Calculated properties

compound, symmetry, theory, V/N [Å³/atom]
AuCrTe2, P-3m1, PBE, 23.9